Simulation summary

formula	space group	system	method	remark	substitution energy E_sub [eV]
CaCu2GeS4	I-42m	P substituting for S, 1 in 16	r2SCAN+D3(BJ)-ATM	doubtful: it includes the strain energy of another functional's geometry	1.66
hexagonal WC	P-6m2, #187	substitutional cadmium on the tungsten site, on 1 of 18 sublattice sites	r2SCAN+D3(BJ)	-	6.11
rhombohedral Sn3PtS7Te	R3m, #160	substitutional aluminum on the tin site, on 1 of 6 sublattice sites	HSE06	doubtful: it includes the strain energy of another functional's geometry	-0.86
Sn2Si2Ge3	Cm	Ga substituting for Sn (site 2 of 4), 1 in 12	LDA	doubtful: it includes the strain energy of another functional's geometry	-0.24
hexagonal Mn3Ge	P63/mmc	Cu substituting for Ge, 1 in 6	r²SCAN	-	0.81
tetragonal MgV2O4	I41/amd, #141	substitutional bismuth on the magnesium site, on 1 of 4 sublattice sites	r²SCAN	not the ground state	5.46
monoclinic LaAuO3	P21/m, #11	substitutional cobalt on the gold site, on 1 of 6 sublattice sites	r2SCAN+rVV10	doubtful: it includes the strain energy of another functional's geometry	-1.77
Ti3Nb3Ge4	C2	Si substituting for Ge (site 1 of 3), 1 in 12	r²SCAN	-	-0.28
TiAl5	C2/m	In substituting for Al (site 1 of 3), 1 in 30	r²SCAN	-	0.80
rhombohedral Te4O9	R-3, #148	substitutional iridium on the tellurium site (6-fold site), on 1 of 16 sublattice sites	PET-OMat-S (machine-learned potential)	doubtful: it includes the strain energy of another functional's geometry	2.08
trigonal Ti2WRu6Al3	P-3m1, #164	substitutional hafnium on the titanium site, on 1 of 6 sublattice sites	PET-OMat-S (machine-learned potential)	-	0.13
tetragonal Sr2TaNb4O9	P4/mmm, #123	substitutional carbon on the oxygen site (next to 2 Ta), on 1 of 18 sublattice sites	r²SCAN	-	5.29